MoCr₂Sr₃O₉ (space group P3̄m1) was studied in r2SCAN+U, where its average partial charge on strontium by Bader partitioning equals 1.63 e, its average partial charge on chromium by Bader partitioning equals 1.90 e, its average partial charge on molybdenum by Bader partitioning equals 2.85 e and its average partial charge on oxygen by Bader partitioning equals -1.28 e.

C4H8CaO10P2 (space group P2/c) was studied in r2SCAN+rVV10, where its average partial charge on calcium by Bader partitioning equals 1.68 e, its average partial charge on hydrogen by Bader partitioning equals 0.39 e, its average partial charge on carbon by Bader partitioning equals 0.50 e, its average partial charge on phosphorus by Bader partitioning equals 3.67 e and its average partial charge on oxygen by Bader partitioning equals -1.41 e.

Within r²SCAN, Zn₅Pt₆Mn (space group Cmmm) is found to have an average partial charge on manganese by Bader partitioning of 1.04 e, an average partial charge on platinum by Bader partitioning of -0.72 e and an average partial charge on zinc by Bader partitioning of 0.65 e.

Within r²SCAN, ZnIrNiTi (space group I4̄m2) is found to have an average partial charge on titanium by Bader partitioning of 1.52 e, an average partial charge on nickel by Bader partitioning of -0.32 e, an average partial charge on iridium by Bader partitioning of -1.43 e and an average partial charge on zinc by Bader partitioning of 0.24 e.

Hf2ZrIr2In3 (space group Amm2) was studied in r²SCAN, where its average partial charge on hafnium by Bader partitioning equals 1.63 e, its average partial charge on zirconium by Bader partitioning equals 1.59 e, its average partial charge on iridium by Bader partitioning equals -1.96 e and its average partial charge on indium by Bader partitioning equals -0.32 e.

Tl2HCl3 (space group P-1) was studied in r2SCAN+rVV10, where its average partial charge on thallium by Bader partitioning equals 0.75 e, its average partial charge on hydrogen by Bader partitioning equals 0.40 e and its average partial charge on chlorine by Bader partitioning equals -0.63 e.

Within r²SCAN, RhNb₅Ta₄ (space group P4/mmm) is found to have an average partial charge on tantalum by Bader partitioning of -0.06 e, an average partial charge on niobium by Bader partitioning of 0.30 e and an average partial charge on rhodium by Bader partitioning of -1.25 e.

Within r²SCAN, Zn₂AuIr (space group Cmmm) is found to have an average partial charge on iridium by Bader partitioning of -0.73 e, an average partial charge on gold by Bader partitioning of -0.51 e and an average partial charge on zinc by Bader partitioning of 0.62 e.